First-principles data

Task: estimate the LAK on r2SCAN geometries result for an O atom (bonded to 2 In and 1 Ga; to 3 In and 1 Ga without the defect; 3.82 Å from the defect) at interstitial H (charge -1; as a hydroxyl; nearest metals Ga at 2.2 Å, Ga at 2.5 Å, Ga at 2.7 Å, Zn at 2.8 Å and In at 3.0 Å) in InGaZnO4 in the amorphous state (remark: such values missed their lab check; a learned potential made the glass; metals trap two of the electrons, and in HSE06 such forms are almost never as stable as charge +1; includes a lasting rearrangement of the glass).
Answer: C_Q (e²qQ/h) of ¹⁷O 4.99 MHz